Computed values

α-cristobalite SiO2(101) with 4.9 single silanols per nm², band of the antisymmetric N-C stretch of CH3 bonded to N (mixed with the rock of CH3 bonded to N; the lower in wavenumber of 2 such; one mode per cell) at the reacting site before the step O-Hf(C5H5)(NMe2)2* → O-HfH(C5H5)(NMe2)* + MeN=CH2 (earlier: HfCp(NMe2)3 binds at O-H and loses NMe2 as HNMe2), 1.6 nm² cell
functional: GGA-PBEsol
mean bond distance of the stretching bonds: 1.463 Å